First-principles data

hexagonal SnTaS2(0001) surface [P63/mmc, No. 194], terminated by Sn over S by r²SCAN -> WF 3.25 eV
rhombohedral LaHIBr [R3m, No. 160] by r²SCAN+rVV10 -> E_exfol 13.0 meV/Å^2, E_exf per atom 49 meV atom⁻¹, work function difference ΔΦ between the two faces of the monolayer 0.06 eV
trigonal Nb10Si6C(10-11) surface [P-31m, No. 162], terminated by Nb over NbSi by r²SCAN -> outward displacement of the outermost Nb atoms relative to the slab centre -0.39 angstrom
zinc-blende BeSe [F-43m], As on Se's site, in the growth that favours it most by r²SCAN with HSE06 band edges (remark: further charges may be stable) -> E_form at the VBM (q = 0) 0.95 eV, E_form at the VBM (q = -1) 2.23 eV
orthorhombic KNiPO4·H2O(1 1 0) surface [Pmn21, No. 31], terminated by H over O and O, from the bulk band edges by r²SCAN+U -> VBM depth below vacuum 5.61 eV
InGaZnO4 [P2/m], Hf on In's site next to a vacancy of Zn, an ordered alloy by PBE0 (remark: the host may rearrange around Hf_In–v_Zn(+1)) -> charge-state transition level (1−/1+) referenced to the VBM 1.24 eV
cubic Ru2NbIn(1 1 1) surface [Fm-3m, No. 225], terminated by half a layer of In over Ru by r²SCAN -> WF 4.33 eV
orthorhombic CuNb2O6, Cu_Nb + Nb_Cu antisite pair, charge: 0 by r²SCAN -> energy required to interchange two atoms on nearby lattice sites 1.30 eV
monoclinic CuInSeS [Cc, No. 9], antisite Cu on the In sublattice by r²SCAN with HSE06 band edges -> number of unpaired electrons per defect of charge -1 1, number of unpaired electrons per defect of charge -2 0.00
MgSnSb2 [I-42d], interstitial Sn, in the growth that favours it most by r²SCAN+rVV10 with HSE06 band edges (remark: further charges may be stable) -> formation energy ΔE_f with the Fermi level at the center of the bandgap 1.88 eV
orthorhombic SbAsSe3 [Pnma, No. 62], As-site Co, under the most favorable growth conditions for the defect by r²SCAN+rVV10 with HSE06 band edges (remark: further charges may be stable) -> formation energy ΔE_f with the Fermi level at the center of the bandgap 0.44 eV
hexagonal ZrRhSn(11-21) surface [P-62m, No. 189], terminated by 2 Rh over 2 Zr by r²SCAN -> WF 4.11 eV